Relaxed structures from a DFT study of these cases:
- solid In(C13H30N3S)(Me)2 (C13H30N3S has SMILES CC(C)(C)N=S(C)(=NC(C)(C)C)[N-]C(C)(C)C); molecular crystal, hypothetical packing copied from the Al analogue, an ordered model of a disordered crystal
- gaseous In(C13H30N3S)(Me)2 (C13H30N3S has SMILES CC(C)(C)N=S(C)(=NC(C)(C)C)[N-]C(C)(C)C); hypothetical packing copied from the Al analogue, an ordered model of a disordered crystal

They can include metastable forms, forms that only their symmetry keeps from distorting, and reference structures, such as a clean host or a free molecule. Many lattices were held, and may come from another functional.

The crystal (InC15H36N3S), relaxed in rev-vdW-DF2 with the lattice free:
{"group": "P2_1/c", "cell": {"a": 10.728, "b": 16.174, "c": 23.38, "beta": 90.7}, "sites": [["C", "4e", 0.0155, 0.5871, 0.3546], ["C", "4e", 0.0158, 0.7075, 0.1208], ["C", "4e", 0.0373, 0.5144, 0.3136], ["C", "4e", 0.0611, 0.6882, 0.0602], ["C", "4e", 0.0629, 0.0174, 0.2341], ["C", "4e", 0.0644, 0.1794, 0.7637], ["C", "4e", 0.0947, 0.0552, 0.6026], ["C", "4e", 0.1071, 0.1609, 0.3697], ["C", "4e", 0.1149, 0.6775, 0.1644], ["C", "4e", 0.1198, 0.2085, 0.5992], ["C", "4e", 0.1446, 0.5756, 0.5135], ["C", "4e", 0.1664, 0.5242, 0.2866], ["C", "4e", 0.1904, 0.1258, 0.6004], ["C", "4e", 0.2111, 0.6885, 0.8385], ["C", "4e", 0.2337, 0.1584, 0.9527], ["C", "4e", 0.2657, 0.1178, 0.5452], ["C", "4e", 0.2963, 0.6173, 0.6677], ["C", "4e", 0.3035, 0.1479, 0.8961], ["C", "4e", 0.315, 0.1896, 0.205], ["C", "4e", 0.3626, 0.0611, 0.8958], ["C", "4e", 0.3773, 0.0248, 0.3196], ["C", "4e", 0.3823, 0.7003, 0.9918], ["C", "4e", 0.4078, 0.2126, 0.8927], ["C", "4e", 0.408, 0.558, 0.1414], ["C", "4e", 0.4153, 0.033, 0.4245], ["C", "4e", 0.4177, 0.133, 0.1177], ["C", "4e", 0.4249, 0.1181, 0.7363], ["C", "4e", 0.4328, 0.193, 0.1684], ["C", "4e", 0.4552, 0.665, 0.2946], ["C", "4e", 0.4732, 0.0067, 0.3676], ["H", "4e", 0.0067, 0.211, 0.4718], ["H", "4e", 0.0174, 0.6461, 0.331], ["H", "4e", 0.0293, 0.0586, 0.5658], ["H", "4e", 0.035, 0.6714, 0.7468], ["H", "4e", 0.0409, 0.0585, 0.6424], ["H", "4e", 0.0475, 0.5712, 0.4983], ["H", "4e", 0.0505, 0.2094, 0.564], ["H", "4e", 0.0506, 0.5329, 0.7653], ["H", "4e", 0.0578, 0.0764, 0.2575], ["H", "4e", 0.0697, 0.218, 0.6395], ["H", "4e", 0.0737, 0.6212, 0.0541], ["H", "4e", 0.0764, 0.0819, 0.1249], ["H", "4e", 0.0873, 0.5885, 0.3886], ["H", "4e", 0.0876, 0.6921, 0.2086], ["H", "4e", 0.0895, 0.0938, 0.3727], ["H", "4e", 0.0909, 0.2448, 0.7599], ["H", "4e", 0.1242, 0.1426, 0.7355], ["H", "4e", 0.1284, 0.6102, 0.1615], ["H", "4e", 0.1425, 0.505, 0.1017], ["H", "4e", 0.1449, 0.6377, 0.8457], ["H", "4e", 0.1479, 0.1734, 0.3276], ["H", "4e", 0.1512, 0.7187, 0.0523], ["H", "4e", 0.1569, 0.0118, 0.2161], ["H", "4e", 0.1571, 0.1134, 0.9563], ["H", "4e", 0.161, 0.7475, 0.8419], ["H", "4e", 0.1714, 0.5852, 0.2659], ["H", "4e", 0.1773, 0.1773, 0.4024], ["H", "4e", 0.1841, 0.0227, 0.7535], ["H", "4e", 0.1841, 0.2393, 0.0928], ["H", "4e", 0.1918, 0.6254, 0.49], ["H", "4e", 0.1927, 0.517, 0.5048], ["H", "4e", 0.1944, 0.2207, 0.9573], ["H", "4e", 0.2016, 0.1202, 0.5079], ["H", "4e", 0.205, 0.7079, 0.1565], ["H", "4e", 0.2332, 0.2139, 0.1819], ["H", "4e", 0.2409, 0.5207, 0.319], ["H", "4e", 0.2505, 0.6829, 0.7954], ["H", "4e", 0.2534, 0.6246, 0.7099], ["H", "4e", 0.2905, 0.51, 0.8269], ["H", "4e", 0.2913, 0.0131, 0.9022], ["H", "4e", 0.2965, 0.1247, 0.2163], ["H", "4e", 0.2997, 0.1481, 0.9886], ["H", "4e", 0.3172, 0.0591, 0.5437], ["H", "4e", 0.3263, 0.2242, 0.2453], ["H", "4e", 0.3293, 0.5024, 0.9329], ["H", "4e", 0.3299, 0.6525, 0.0148], ["H", "4e", 0.3334, 0.1687, 0.5413], ["H", "4e", 0.336, 0.1498, 0.0911], ["H", "4e", 0.3417, 0.5493, 0.1056], ["H", "4e", 0.3476, 0.7385, 0.5047], ["H", "4e", 0.3522, 0.6724, 0.6582], ["H", "4e", 0.3543, 0.0912, 0.3185], ["H", "4e", 0.3561, 0.1524, 0.7614], ["H", "4e", 0.3584, 0.5632, 0.6685], ["H", "4e", 0.3597, 0.5418, 0.1811], ["H", "4e", 0.3691, 0.6639, 0.3198], ["H", "4e", 0.3692, 0.2246, 0.396], ["H", "4e", 0.3907, 0.0991, 0.4238], ["H", "4e", 0.4059, 0.0689, 0.1328], ["H", "4e", 0.41, 0.0495, 0.8551], ["H", "4e", 0.411, 0.0518, 0.7439], ["H", "4e", 0.412, 0.0073, 0.2772], ["H", "4e", 0.4321, 0.0557, 0.9308], ["H", "4e", 0.4328, 0.6242, 0.1434], ["H", "4e", 0.4403, 0.7072, 0.258], ["H", "4e", 0.4552, 0.2077, 0.8513], ["H", "4e", 0.4706, 0.6023, 0.2775], ["H", "4e", 0.4773, 0.2038, 0.9272], ["H", "4e", 0.479, 0.6359, 0.7526], ["H", "4e", 0.4813, 0.0224, 0.4602], ["H", "4e", 0.4814, 0.695, 0.0035], ["H", "4e", 0.4993, 0.6348, 0.4098], ["In", "4e", 0.1472, 0.6044, 0.6041], ["In", "4e", 0.3646, 0.6824, 0.9001], ["N", "4e", 0.0061, 0.7013, 0.6233], ["N", "4e", 0.0223, 0.061, 0.8491], ["N", "4e", 0.2279, 0.1608, 0.8432], ["N", "4e", 0.264, 0.1194, 0.6545], ["N", "4e", 0.4618, 0.225, 0.6435], ["N", "4e", 0.4952, 0.5833, 0.8734], ["S", "4e", 0.0868, 0.1492, 0.8373], ["S", "4e", 0.404, 0.1371, 0.661]]}

A free molecule (15 C, 36 H, 1 In, 3 N and 1 S atoms), relaxed in rev-vdW-DF2:
56
pbc="F F F"
H -1.005 1.539 2.198
H -0.154 1.054 3.686
H -0.362 -0.113 2.354
H 2.087 -0.513 2.544
H 2.332 0.768 3.756
H 3.269 0.796 2.233
H 2.401 3.205 1.983
H 1.409 3.024 3.463
H 0.65 3.522 1.923
H 1.444 -3.035 1.417
H 2.303 -4.037 0.206
H 0.541 -3.8 0.081
H 3.291 -0.511 -0.66
H 3.877 -2.169 -0.398
H 3.148 -1.253 0.942
H 0.785 -2.912 -2.294
H 2.533 -3.246 -2.16
H 1.973 -1.633 -2.656
H -3.738 0.588 -0.423
H -3.928 2.355 -0.306
H -3.11 1.454 1.006
H -1.224 1.971 -2.869
H -2.871 2.562 -2.558
H -2.559 0.807 -2.668
H -1.191 3.081 0.762
H -1.956 3.867 -0.64
H -0.297 3.227 -0.762
H -2.837 -1.358 1.977
H -1.597 -2.638 2.091
H -3.201 -3.009 1.389
H -3.127 -2.035 -2.747
H -1.903 -3.325 -2.65
H -1.43 -1.687 -3.195
H 1.016 2.003 -2.098
H 0.66 0.356 -2.758
H 2.261 0.722 -1.994
N 1.309 1.325 0.539
N 0.552 -1.185 -0.251
N -1.1 0.512 -0.451
C -0.169 0.944 2.589
C 2.289 0.56 2.674
C 1.423 2.88 2.37
C 1.491 -3.308 0.351
C 3.084 -1.453 -0.133
C 1.754 -2.484 -1.994
C -3.249 1.517 -0.083
C -2.15 1.766 -2.313
C -1.291 3.045 -0.33
C 1.184 1.403 2.017
C 1.722 -2.058 -0.512
C -1.899 1.711 -0.792
C -2.419 -2.243 1.477
C -2.076 -2.249 -2.506
C 1.185 0.927 -1.98
In -1.631 -1.656 -0.458
S 0.501 0.418 -0.384
